Simulation summary

According to r2SCAN on HSE06 geometries, vanadium incorporated on the Hf sublattice in m-hafnia (charge +2, spin 1/2, about C1 symmetry, nucleus: Hf with 7 O at 2.02 to 2.21 Å, 2.19 Å from the atom with the most spin) (remark: hardly checked against measurements for such a metal; a lower, rearranged state exists; the isotropic part lacks core polarization) has an isotropic ¹⁷⁷Hf hyperfine coupling a of -15.7 MHz and an axial ¹⁷⁷Hf hyperfine coupling b (A∥ = a + 2b) of -0.68 MHz.
At the HSE06 level, Al incorporated on the Si sublattice neighboring a Si antisite on the Hf site in hafnium orthosilicate [I41/amd] (charge 0, spin 1/2, about C1 symmetry, nucleus: Hf with 8 O at 2.10 to 2.43 Å, 3.54 Å from the atom with the most spin) (remark: a lower, rearranged state exists; the isotropic part lacks core polarization) shows an isotropic ¹⁷⁷Hf hyperfine coupling a of -8.71 MHz and an axial ¹⁷⁷Hf hyperfine coupling b (A∥ = a + 2b) of 0.45 MHz.
According to DD-PBE0 on HSE06 geometries, Hf incorporated on the Al sublattice neighboring S incorporated on the N sublattice in aluminum nitride (charge +1, spin 1/2, about Cs symmetry, nucleus: Hf with 4 N at 2.03 to 2.40 Å and 1 S at 2.41 Å, part of the defect and with the most spin) (remark: hardly checked against measurements for such a metal; the orbital term is left out, and may be large; the isotropic part lacks core polarization) has an isotropic ¹⁷⁷Hf hyperfine coupling a of -44.0 MHz and an axial ¹⁷⁷Hf hyperfine coupling b (A∥ = a + 2b) of -11.9 MHz.